Computed values

Calculations on an O atom (bonded to 3 In; to 4 In without the defect; 3.74 Å from the defect) at interstitial H (charge +1; as a hydroxyl; nearest metals Ga at 2.4 Å, Zn at 2.5 Å, Ga at 2.7 Å, Zn at 2.8 Å and In at 2.9 Å) in amorphous oxide with a metal composition of In:Ga:Zn = 1:1:2 with HSE06 on r2SCAN geometries (remark: such values missed their lab check; a learned potential made the glass) yield a ¹⁷O C_Q of -3.92 MHz.